Simulation summary

- bare NiSi(010), in the setting Pnma, whose b is the shortest axis, reaction Ru(dmbd)(CO)3 → Ru(dmbd)(CO)2* + CO* (Ru(dmbd)(CO)3 = tricarbonyl(2,3-dimethylbutadiene)ruthenium), 1.13 nm² cell: r2SCAN+rVV10 (remark: the slab has a lower form) Ru-C distance at the transition state (a bond that the reaction breaks) 2.76 Å, lower bound on the transition state's imaginary frequency 118 cm-1, zero-point correction to the transition-state energy (relative to the separated reactants) -0.03 eV
- TiN(111) slab with NH groups filling all the positions that would continue the N sublattice, reaction Ru(dmbd)(CO)3 → Ru(dmbd)(CO)2* + CO (Ru(dmbd)(CO)3 = tricarbonyl(2,3-dimethylbutadiene)ruthenium), surface cell area 0.93 nm²: r2SCAN+rVV10 (remark: the saddle may be that of another motion) Ru-C distance at the transition state (a bond that the reaction breaks) 3.42 Å, lower bound on the transition state's imaginary frequency 36 cm-1, zero-point correction to the transition-state energy (relative to the separated reactants) -0.07 eV